DFT results

HoS(100) on an Ag2SO4(011) substrate by r2SCAN+rVV10 -> minimum atom–atom distance between film and substrate 2.10 Å, interface dipole potential -2.02 eV
1L-MoTe2/1L-WTeS by r2SCAN+rVV10 with HSE06 band edges (remark: this method failed a lab check: barrier for holes) -> VBO (WTeS relative to MoTe2) -0.868 eV
monolayer antimonene on NiAl(110) by r2SCAN+rVV10 with HSE06 band edges (remark: this method failed a lab check: a barrier's change between two contacts, against spectra) -> n-type barrier height 0.655 eV, p-type barrier height 0.814 eV
film of cubic La2O3(110) on Pb2O3(100) by r2SCAN+rVV10 with HSE06 band edges -> VBO (La2O3 relative to Pb2O3) -0.85 eV, CBO (La2O3 relative to Pb2O3) 2.07 eV
I-42d ZnGeAs2(110) on P-4m2 AlGaAs2(112) [zincblende (110)], fit 2 by HSE06 (remark: not checked against measurements) -> VBO (ZnGeAs2 relative to AlGaAs2) 0.35 eV, CBO (ZnGeAs2 relative to AlGaAs2) -0.37 eV
Ta2Co on top of Ge(110) by r²SCAN -> interface energy E_int 0.97 J/m²
Fm-3m K2SnCl6(100) on Fm-3m SnTe(100) by r2SCAN+rVV10 -> ideal work of separation 0.17 J/m², minimum atom–atom distance between film and substrate 2.97 Å, interface dipole potential -0.80 eV
film of PbTe(111) on MoSe2(0001) by r2SCAN+rVV10 with HSE06 band edges -> VBO (PbTe relative to MoSe2) 0.81 eV
1L α-In2Se3 (octahedral In down)/ZrSiSe by r2SCAN+rVV10 with HSE06 band edges (remark: this method failed a lab check: a barrier's change between two contacts, against spectra) -> n-type barrier height -0.123 eV, p-type barrier height 1.66 eV
As in place of Si at the interface of Y3Si5(0001) on Si(111), 1.3×10¹⁴ per cm² by r²SCAN (remark: a lone dopant may differ; an idealized interface; this method failed its lab check) -> energy on the substitutional site in the interior of Si relative to the main interface site 0.81 eV, substitutional dopant energy in the sixth silicon atomic layer from the interface, referenced to the primary interface site 0.79 eV, dopant energy on the Si lattice site in the third Si atomic layer from the interface, relative to the primary interface site 0.75 eV, relative energy when substituting for Si in the first Si atomic layer (main interface site = 0) 0.20 eV, ΔE (interface interstitial minus main interface site) 0.20 eV, E(Si site, 2nd Y3Si5 atomic layer) − E(main interface site) 0.00 eV
WSi2 on top of Si(110), with interfacial Ge by r2SCAN with HSE06 band edges (remark: this method failed its lab check) -> n-type barrier height 0.58 eV, p-type barrier height 0.54 eV
crystalline Nb3ZrN4 gate electrode on a-HfO2, with 4.5 interfacial O atoms per nm² by r2SCAN with HSE06 band edges (remark: a learned potential made the glass; doubtful) -> p-type barrier height 3.085 eV
LaOF(001) covered by ZrC(100) by r2SCAN+rVV10 with HSE06 band edges (remark: this method failed a lab check: a barrier's change between two metals on one substrate) -> n-type barrier height 2.77 eV, p-type barrier height 3.62 eV
crystalline CuNi on amorphous ZrO2 by r2SCAN with HSE06 band edges (remark: a learned potential made the glass; doubtful) -> p-type barrier height 3.232 eV
InAs0.875Sb0.125/Al0.4375Ga0.5625Sb heterojunction, strained to GaAs0.3125Sb0.6875 (001) by HSE06 with spin–orbit coupling -> CBO (Al0.4375Ga0.5625Sb relative to InAs0.875Sb0.125) 1.180 eV, VBO (InAs0.875Sb0.125 relative to Al0.4375Ga0.5625Sb) -0.308 eV, calculated band gap E_g of InAs0.875Sb0.125 0.141 eV, calculated band gap E_g of Al0.4375Ga0.5625Sb 1.012 eV
YF3(001) covered by Rh(111) by r2SCAN+rVV10 with HSE06 band edges -> n-type barrier height 4.69 eV